Task: estimate the r2SCAN+rVV10 on rescaled r2SCAN geometries result for S in an interstitial position in tetragonal Ta (P4₂/mnm, no. 136) (at 1 bar S₂, assuming no compound formation) (remark: not checked against measurements; beyond the dilute limit, so only a formal value).
Answer: log10 of the equilibrium concentration of dissolved S in atoms per host atom at 100 °C 12.8, log10 of the equilibrium concentration of dissolved S in atoms per host atom at 400 °C 4.6 and log10 of the equilibrium concentration of dissolved S in atoms per host atom at 800 °C 0.8